Simulation summary

Calculations on Ir5Au in P4/mmm with r2SCAN+rVV10 yield a cell volume per atom of 14.6 Å3/atom.
With DFT-r2SCAN, we obtain for ordered Mg0.4Cd0.6S in R-3m (+1% biaxial strain parallel to (10-10)) a lowest zone-centre optic mode frequency (negative when imaginary) of 49.69 cm-1, a mean high-frequency relative permittivity of 6.431 and a static refractive index n(0) averaged over directions of 2.536.